- cubic InP (F-43m), perfect dislocation of pure screw character, 1/2⟨110⟩ dislocation, line along ⟨110⟩, most stable core structure found, dipole array with a core–core distance of 20 Å: dielectric-dependent r2SCAN hybrid on r2SCAN geometries (remark: the same calculation in HSE06 missed its lab check) highest occupied level relative to the bulk VBM (bulk band gap 1.5 eV) 0.35 eV, lowest unoccupied state above the bulk valence band maximum, for a bulk band gap of 1.5 eV 1.42 eV